Task: estimate the r2SCAN+rVV10 result for the 237Np Mössbauer spectrum of Rb4UNp3S8 in R-3m.
Answer: isomer shift against NpAl2 (Np) 23 mm/s

Task: estimate the r²SCAN result for Sr4Ru3O12 in #31.
Answer: magnetisation 0.11 T and spin polarisation at Fermi level 66 %

Task: estimate the r²SCAN result for TaNb9 in #123.
Answer: permittivity at 633 nm (ε1) -1.8 and permittivity at 633 nm (ε2) 16

Q: What does r²SCAN give for Zr6ZnGa in #123?
A: The field gradient Vzz (Zn) is 0.13 ×10²¹ V/m², the field gradient's asymmetry (Zn) is 0.00, the quadrupole coupling size (Zn) is 0.382 MHz, the highest NQR line (Zn) is 0.115 MHz and the field gradient Vzz (Ga) is -0.02 ×10²¹ V/m².